[RPBE//r²SCAN+rVV10] amorphous Al2O3 with 0.9 HCl nm⁻² adsorbed on the clean surface, periodic surface cell, 1.11 nm² in area (remark: a rebuilt layer, which a real surface needn't reach; one patch of a glass that a learned potential made): vacuum level offset between the modified and unmodified surfaces (modified minus unmodified), referenced to the bulk-like region of the slab = 0.30 eV
[rev-vdW-DF2//r²SCAN+rVV10] clean (110) surface of rutile-phase TiO2 following HBr adsorption to a coverage of 1.7 molecules/nm², periodic surface cell, 1.15 nm² in area (remark: sensitive to the slab's thickness): vacuum level offset between the modified and unmodified surfaces (modified minus unmodified), referenced to the bulk-like region of the slab = 0.22 eV
[rev-vdW-DF2//r²SCAN+rVV10] α-cristobalite SiO2(101) with 4.9 Q3 silanols per nm² before adsorption, after taking up 2.5 HF per nm², periodic surface cell, 1.63 nm² in area: vacuum level offset between the modified and unmodified surfaces (modified minus unmodified), referenced to the bulk-like region of the slab = 0.51 eV
[r²SCAN+rVV10] initially clean m-HfO2(-111) after O → 2 Br exchange at 1.5 O sites per nm², periodic surface cell, 1.31 nm² in area: vacuum level offset between the modified and unmodified surfaces (modified minus unmodified), referenced to the bulk-like region of the slab = 0.69 eV
[r²SCAN+rVV10] HBr/m-ZrO2(-111) at a coverage of 3.0 HBr per nm², starting from the clean surface, periodic surface cell, 1.33 nm² in area (remark: a rebuilt layer, which a real surface needn't reach): vacuum level offset between the modified and unmodified surfaces (modified minus unmodified), referenced to the bulk-like region of the slab = 0.52 eV
[RPBE//r²SCAN+rVV10] initially bare Si(100), with buckled dimers (p(2×2)), after adsorbing 3.4 F per nm², 1.18 nm² cell (remark: r2SCAN+rVV10 missed its lab check on level shifts): vacuum level offset between the modified and unmodified surfaces (modified minus unmodified), referenced to the bulk-like region of the slab = 0.59 eV
[RPBE//r²SCAN+rVV10] AlN(10-10), with one NH2 on each top Al and one H on each top N, after replacing 1.1 NH2 per nm² by Cl, periodic surface cell, 0.93 nm² in area: vacuum level offset between the modified and unmodified surfaces (modified minus unmodified), referenced to the bulk-like region of the slab = 0.44 eV
[rev-vdW-DF2//r²SCAN+rVV10] rearranged configuration of the OH-covered amorphous InGaZnO4 surface after exchange of 1.7 OH groups per nm² for F, periodic surface cell, 1.16 nm² in area (remark: one patch of a glass that a learned potential made): vacuum level offset between the modified and unmodified surfaces (modified minus unmodified), referenced to the bulk-like region of the slab = 0.52 eV